Calculated properties

crystal & functional & remark & lg(k$_{fwd}$/s⁻¹) at 200 °C & lg(k$_{fwd}$/s⁻¹) at 300 °C & lg(k$_{fwd}$/s⁻¹) at 400 °C & log10(k$_{rev}$/s⁻¹) at 300 °C, per site at unit coverages \\
\hline
CH$_3$* → CH$_2$* + H* on the N-terminated ε-TaN(10-11) surface & harmonic transition-state theory on optB88-vdW//rev-vdW-DF2 & the same calculation in rev-vdW-DF2 missed its lab check on barriers & 6.5 & 7.5 & 8.2 & 2.4 \\